Simulation summary

[PBEsol ΔSCF on r2SCAN+rVV10 geometries] hydroxylated monoclinic (-111) HfO2 with surface densities of 2.3 × 10¹⁴ cm⁻² terminal OH, 2.3 × 10¹⁴ cm⁻² bridging OH and 2.3 × 10¹⁴ cm⁻² H2O, surface Hf atom (bonded to 6 O, and to 2 F of the adsorbate; 1.6 Å below the adsorbate-free surface's top heavy atom) beside reacted F2 (split into 2 × F (on Hf)), coverage 0.76 per nm² (remark: its lab check passed, but had no case like this; other products may be lower; less sure for a transition metal in a compound): core-level Hf 4f7/2 binding-energy shift (relative to the substrate's own line) = 0.25 eV